Simulation summary

Task: estimate the r2SCAN+rVV10 result for polar orthorhombic Hf0.5Zr0.5O2 (space group 29) with cation-site Sr at 6.25% and compensating O vacancies on 3.12% of the O sublattice ((001)-oriented film at +2% biaxial strain, single Hf15Zr15Sr2O62 special quasirandom structure).
Answer: density 7.734 g/cm³ and effective polar phonon frequency 275 cm-1

Task: estimate the DFT (PBEsol) result for randomly placed Nb atoms on Al sites in RuAl (Pm-3m) (6.1 per 100 lattice sites, or 12% of the Al sites).
Answer: density 8.36 g/cm³ and volume change from the perfect crystal with as many sites (uncertain by 0.5 points or more) 2.5 %